First-principles data

[MACE-MPA-0 (machine-learned potential)] IrIn6 (P4/mmm), Ni dopant on an Ir site, 1 of 4 replaced: substitution energy = 0.29 eV
[DFT (r2SCAN)] NiAl3 (Pmmm), Ge dopant on an Al site (next to 10 Al and 2 Ni), 1 of 24 replaced: substitution energy = 0.60 eV